Computed values

Within DFT-r2SCAN, As substituting for Te (site 2 of 3) in Ba4SrTe5 (R-3m) (1 in 20) is found to have a unit cell dimension a of 4.924 Å, a lattice constant c of 60.67 Å, an avg. dopant–NN distance (6 neighbors) of 3.450 Å and a per-atom volume change ΔV/V_0 of -0.605 %.